a constant relaxation time in r2SCAN with spin-orbit coupling run on Rb2NiP2 (Cmcm), temperature: 300, doping: 20 finished: thermopower at room temperature for electron doping of 10²⁰ cm⁻³ within the constant scattering time approximation = -251 uV/K, p-type Seebeck coefficient S (CRTA, p = 10²⁰ cm⁻³, T = 300 K) = 280 uV/K